{"compound": "pristine Ir(111)", "system": "ordered monolayer of the phosphonic acid C10H6F17O3P (R-PO(OH)2 → RPO3H* + ½ H2, R = 1H,1H,2H,2H-perfluorodecyl), molecules packed at 2.62 per nm², 1 to a cell", "method": "rev-vdW-DF2", "remark": "this kind of calculation missed its lab check; such tilts were far too large", "tail tilt angle θ from the surface normal [°]": 47}
{"compound": "pristine W(110)", "system": "ordered monolayer of the carboxylic acid C11H5F17O2 (R-COOH → RCOO* + ½ H2, R = 1H,1H,2H,2H-perfluorodecyl), molecules packed at 3.54 per nm², 1 to a cell", "method": "rev-vdW-DF2", "remark": "this kind of calculation missed its lab check; such tilts were far too large; a carboxylate has bent over, and binds through its carbon too", "tail tilt angle θ from the surface normal [°]": 27}
{"compound": "bare RuAl(110)", "system": "ordered monolayer of the phosphonic acid C11H25O4P (R-PO(OH)2 → RPO3H* + ½ H2, R = 11-hydroxyundecyl), 3.99 molecules per nm², 1 per cell", "method": "rev-vdW-DF2", "remark": "this kind of calculation missed its lab check; r2SCAN+rVV10's magnetism here may be an artefact; such tilts were far too large", "tail tilt angle θ from the surface normal [°]": 46}
{"compound": "rutile TiO₂, clean (110) surface", "system": "ordered monolayer of the sulfonic acid C18H38O3S (R-SO3H → RSO3* + H*, R = octadecyl, H* on a surface anion), molecules packed at 2.61 per nm², 1 to a cell", "method": "rev-vdW-DF2", "remark": "this kind of calculation missed its lab check; sensitive to the slab's thickness; such tilts were far too large", "tail tilt angle θ from the surface normal [°]": 62}
{"compound": "bare Rh(111)", "system": "ordered monolayer of the phosphonic acid C11H23O3P (R-PO(OH)2 → RPO3H* + ½ H2, R = undec-10-enyl), 4.02 molecules per nm², 1 per cell", "method": "rev-vdW-DF2", "remark": "this kind of calculation missed its lab check; such tilts were far too large", "tail tilt angle θ from the surface normal [°]": 49}